Simulation summary

Ge2O6PbSr (P4/mmm), [001] axis strained uniaxially by +2.25% | SevenNet-0 (machine-learned potential) | average volume per atom: 11.8 Å3/atom
Ga8S2Se3Te3 (Cm) | PBE+D3(BJ) | shortest Te nearest-neighbour distance: 2.632 angstrom | distance from tellurium to the furthest atom in its first coordination sphere: 2.663 angstrom